{"formula": "ordered Hf₀.₅Zr₀.₅O₂", "sg": "#7", "case": "oxygen self-interstitial neighboring an oxygen self-interstitial (Oᵢ–Oᵢ), polar orthorhombic phase, Hf and Zr in alternate (001) planes, charge +2, on the O site with 2 Hf at 2.04 to 2.13 Å and 1 Zr at 2.17 Å and the O site with 2 Zr at 2.04 to 2.16 Å and 1 Hf at 2.13 Å, atom: O with 1 O at 1.47 Å, 1 Hf at 2.04 Å and 1 Zr at 2.19 Å, part of the defect", "xc": "r2SCAN meta-GGA", "Bader charge of O (ground state) [e]": -0.66}
{"formula": "α-quartz SiO2", "sg": "P3221", "case": "P on Si's site next to S on O's site, charge +1, C1 symmetry", "xc": "PBEsol at r2SCAN's lattice", "mean distance from P to 3 O neighbours (for the defect's P) [Å]": 1.552}
{"formula": "a-Si₃N₄ (F: 4.3 nm⁻², NH: 4.3 nm⁻²)", "case": "reaction F* + Hf(NMe2)4 → NMe2* + HfF(NMe2)3 (Hf(NMe2)4 = tetrakis(dimethylamido)hafnium), in-plane cell area 1.16 nm², pressure of the gas 10 Pa", "xc": "transition-state theory on r2SCAN+rVV10", "remark": "this method missed its lab check on sticking probabilities; its edge-sharing tetrahedra may be unusually reactive; one patch of a glass that a learned potential made; the slab has a lower form; with estimated vibrations", "log10 of the net rate per site in s⁻¹, ignoring competing reactions (150 °C)": -2.6, "log10 of the net rate per site in s⁻¹, ignoring competing reactions (250 °C)": -3.1, "log10 of the net rate per site in s⁻¹, ignoring competing reactions (350 °C)": -3.5, "log10 of the net rate per site in s⁻¹, ignoring competing reactions (450 °C)": -3.7}
{"formula": "gaseous InH(NEtMe)", "case": "name: (ethylmethylamido)hydridoindium", "xc": "ωB97X-D3(BJ)", "Hirshfeld charge on the In atom [e]": 0.35, "Hirshfeld charge on the lone H on the central In [e]": -0.14, "Hirshfeld charge on the ethylmethylamido ligand [e]": -0.21, "Hirshfeld spin population on the In atom": 0.72, "Hirshfeld spin population on the lone H on the central In": 0.16, "Hirshfeld spin population on the ethylmethylamido ligand": 0.12}